the lutetium aluminum oxide Lu$_{3}$AlO$_{6}$ (Cmc2$_{1}$, #36) was studied in r²SCAN+rVV10, where its frequency of the softest optical mode at the Brillouin-zone center equals 77 1/cm and its maximum phonon frequency ω$_{max}$ at Γ (with NAC) equals 815 1/cm.

Within HSE06, the barium yttrium indium oxide BaYInO$_{4}$ (Pca2$_{1}$, #29) is found to have a computed band-gap energy of 3.95 eV.